Q: What does r²SCAN give for PuIr₂ in No. 227?
A: The largest atomic moment is 4.67 μB, the magnetisation is 0.00 T, the size of the spin polarisation at Fermi level is 0.0 % and the lead of parallel spins over the best other order is -22 meV per magnetic atom.

Q: What does GGA-PBE give for Li2MnGe in P4/nmm?
A: The largest atomic moment is 3.30 μB, the magnetisation is 0.00 T, the size of the spin polarisation at Fermi level is 0.0 % and the lead of parallel spins over the best other order is -193 meV per magnetic atom.

Task: estimate the HSE result for ZrCl3 in Pmmn.
Answer: calculated least direct gap 1.23 eV

Task: estimate the r²SCAN result for NiAs-type MgS in P63/mmc.
Answer: density 2.65 g/cm³, energy above competing phases 31 meV/atom and cohesive energy 3.98 eV/atom
Experimentally, MgS (Fm-3m) has a density of 2.68 g/cm³ (pycnometry) and a cohesive energy of 4 eV per atom (from formation heats).

Task: estimate the r²SCAN result for MgCdF4 in I41/a.
Answer: formation energy -3.12 eV per atom

Q: What does GGA-PBE give for Nb₆RhSn in No. 210?
A: The formation energy is -0.20 eV per atom.

Task: estimate the r2SCAN+rVV10 result for ordered Sr₀.₅Ca₀.₅PSe₃ in No. 146.
Answer: volume 27.6 Å³ per atom

Q: What does GGA-PBE give for NpOsGa in No. 74?
A: The formation energy is -0.09 eV per atom.

Task: estimate the HSEsol result for MgInGaTe₄ in No. 156.
Answer: calculated least direct gap 0.62 eV, density 5.33 g/cm³ and energy above competing phases 22 meV/atom

Q: What does r²SCAN give for AgInS₂ in No. 166?
A: The density is 5.97 g/cm³ and the energy above competing phases is 45 meV/atom.
As measured, AgInS2 (chalcopyrite, I-42d) has a density of 5 g/cm³ (low-temperature form).

Task: estimate the r2SCAN+rVV10 result for FePS₃ in No. 2.
Answer: magnetisation 0.00 T and lead of parallel spins over the best other order -36 meV per magnetic atom

Q: What does PBE0 give for cubic Rb₂GeF₆?
A: The net magnetic moment is 0.00 μB per atom.

Task: estimate the GGA-PBE result for Li₃Sr₄Ag in No. 229.
Answer: calculated band gap 0.00 eV

Q: What does an optimally tuned hybrid (PBE-based, with a spin-orbit correction) give for TlNbO₃ in No. 46?
A: The calculated excess of the least direct gap over the band gap, by the optimally tuned hybrid is 0.81 eV.

Q: What does r2SCAN+rVV10 give for Ba3Os2O7 in I4/mmm (remark: the magnetic order is undecided)?
A: The net magnetic moment is 0.33 μB per atom.

Task: estimate the r2SCAN+U result for Rb₂NaFeF₆ in No. 225.
Answer: calculated least direct gap 3.96 eV